DFT results

Within r2SCAN meta-GGA, ordered CaTi0.5Zr0.5O3 in P4/mmm (P = 2 GPa) is found to have an effective mass of electrons of 0.63 m₀.
Within DFT (PBE), LiInTe2 in I-42d (on the lattice of LiGaTe2) is found to have an effective mass of electrons of 0.21 m₀.